Computed values

PBEsol gives a (010)-oriented surface of orthorhombic CaLaIrCu in Amm2 (d_slab = 10.1 Å) an electron work function of 3.32 eV.